| Formula | Space group | Theory | Average nearest-neighbor distance at the 12-coordinate Si site [angstrom] |
|---|---|---|---|
| Zr₃TiSiAl₃ | Pm | DFT (PBE) | 2.904 |
| In₂HgMg₂Si | Pm | DFT (PBEsol) | 3.215 |